DFT results

PET-MAD-S 1.6+D3(BJ) (machine-learned potential) run on CrO₃ (chromic anhydride) (space group Ama2), ε_biax = +1.6% in the (010) plane finished: energy relative to the unstrained cell = 1.274 meV/atom, mean in-plane stress, positive in tension = 0.886 GPa
DFT-r2SCAN run on hafnium molybdenum titanium nitride Hf₃MoTi₂N₆ (space group C2/m) finished: mean distance from the Mo site to its 6 nearest neighbours = 2.261 Å